DFT results

| Crystal | Symmetry | Case | Method | Remark | Result |
|---|---|---|---|---|---|
| monoclinic HfO2 | P21/c | Zr on Hf's site next to interstitial O, charge -1, spin 1/2, about C1 symmetry, nucleus: O with 2 O at 2.03 to 2.31 Å, 2 Hf at 2.10 to 2.18 Å and 1 Zr at 2.35 Å, part of the defect and with the most spin | r²SCAN on HSE06 geometries | this charge is never the stable one | C_Q(¹⁷O) -8.15 MHz; site spin magnetisation (Voronoi-cell integration) 0.570 electrons |
| rutile (TiO2) | - | substitutional Cr on the Ti site (CrTi), charge +1, spin 1/2, about C1 symmetry, nucleus: O with 1 Cr at 1.91 Å and 2 Ti at 1.96 to 1.99 Å, 1.91 Å from the atom with the most spin | r²SCAN on HSE06 geometries | - | C_Q(¹⁷O) -2.86 MHz; site spin magnetisation (Voronoi-cell integration) 0.001 electrons |
| hexagonal La2O3 | #164 | defect pair of substitutional Hf on the La site and interstitial O (Hf_La–O_i), charge +2, spin 1/2, about C1 symmetry, nucleus: O with 1 O at 2.43 Å and 5 La at 2.65 to 2.77 Å, with the most spin | r²SCAN on HSE06 geometries | - | C_Q(¹⁷O) -11.1 MHz; site spin magnetisation (Voronoi-cell integration) 0.657 electrons |
| monoclinic ZrO2 | #14 | defect pair of substitutional Ge on the Zr site and substitutional Ge on the Zr site (GeZr–GeZr), charge -1, spin 1/2, about C1 symmetry, nucleus: O with 1 Ge at 1.83 Å and 2 Zr at 2.11 to 2.18 Å, 1.83 Å from the atom with the most spin | r²SCAN on HSE06 geometries | this charge is never the stable one | C_Q(¹⁷O) -4.66 MHz; site spin magnetisation (Voronoi-cell integration) 0.066 electrons |
| α-Al2O3 | R-3c | Au on Al's site, charge -1, spin 1/2, about C1 symmetry, nucleus: O with 3 Al at 1.81 to 1.93 Å and 1 Au at 2.05 Å, 2.05 Å from the atom with the most spin | PBEsol on HSE06 geometries | the sign means little, as η is near 1 | C_Q(¹⁷O) -2.76 MHz |
| ordered Hf0.5Zr0.5O2 | #7 | defect pair of substitutional La on the Hf site and substitutional Y on the Hf site (LaHf–YHf), polar orthorhombic phase, Hf and Zr in alternate (001) planes, charge -1, spin 1/2, about C1 symmetry, nucleus: O with 1 O at 2.13 Å, 1 Hf at 2.19 Å, 2 Zr at 2.19 to 2.28 Å and 1 Y at 2.38 Å, 2.13 Å from the atom with the most spin | r²SCAN on HSE06 geometries | this charge is never the stable one | C_Q(¹⁷O) -5.82 MHz; site spin magnetisation (Voronoi-cell integration) 0.366 electrons |
| HfSiO4 | #141 | defect pair of substitutional F on the O site and an interstitial H atom (F_O–H_i), charge -1, spin 1/2, about C1 symmetry, nucleus: O with 1 Si at 1.61 Å and 2 Hf at 2.20 Å, 2.2 Å from the atom with the most spin | PBEsol on HSE06 geometries | this charge is never the stable one; the sign means little, as η is near 1 | C_Q(¹⁷O) 2.49 MHz |
| α-quartz SiO2 | P3221 | Ge on Si's site next to interstitial K, charge 0, spin 1/2, about C1 symmetry, nucleus: O with 1 Si at 1.59 Å, 1 Ge at 1.90 Å and 1 K at 2.56 Å, 1.9 Å from the atom with the most spin | r²SCAN on HSE06 geometries | this charge is never the stable one | C_Q(¹⁷O) -4.20 MHz; site spin magnetisation (Voronoi-cell integration) 0.168 electrons |
| C-type Y2O3 | - | substitutional Zn on the Y site (ZnY), charge +1, spin 1, on the Y site with 6 O at a mean 2.28 Å, about C2 symmetry, nucleus: O with 1 Zn at 2.00 Å and 3 Y at 2.29 to 2.33 Å, 3.02 Å from the atom with the most spin, mean of 2 alike | r²SCAN on HSE06 geometries | a lower, rearranged state exists | C_Q(¹⁷O) -2.79 MHz; site spin magnetisation (Voronoi-cell integration) 0.035 electrons |
| β-Ga2O3 | - | defect pair of substitutional Al on the Ga site and substitutional Zn on the Ga site (AlGa–ZnGa), charge 0, spin 1/2, on the Ga site with 4 O at a mean 1.84 Å and the Ga site with 6 O at a mean 2.00 Å, about C1 symmetry, nucleus: O with 1 Ga at 1.91 Å, 1 Al at 1.96 Å and 1 Zn at 2.03 Å, with the most spin | r²SCAN on HSE06 geometries | - | C_Q(¹⁷O) -7.76 MHz; site spin magnetisation (Voronoi-cell integration) 0.615 electrons |
| periclase (MgO) | - | defect pair of substitutional B on the Mg site and substitutional Ti on the Mg site (BMg–TiMg), charge +2, spin 1/2, about C1 symmetry, nucleus: O with 1 Ti at 1.97 Å and 4 Mg at 2.03 to 2.12 Å, 1.97 Å from the atom with the most spin | r²SCAN on HSE06 geometries | - | C_Q(¹⁷O) 1.02 MHz; site spin magnetisation (Voronoi-cell integration) -0.002 electrons |
| rutile GeO2 | - | defect pair of substitutional N on the O site and substitutional N on the O site (NO–NO), charge 0, spin 1, about C2h symmetry, nucleus: O with 3 Ge at 1.88 to 1.91 Å, 2.68 Å from the atom with the most spin, mean of 4 alike | r²SCAN on HSE06 geometries | - | C_Q(¹⁷O) 7.32 MHz; site spin magnetisation (Voronoi-cell integration) 0.035 electrons |